Simulation summary

compound	space group	functional	longitudinal wave velocity of the polycrystalline aggregate [km s⁻¹]	polycrystalline transverse sound velocity [km s⁻¹]	θD^el [K]
cubic YPtSn	F4̄3m	PET-OMat-S (machine-learned potential)	3.383	1.286	149.4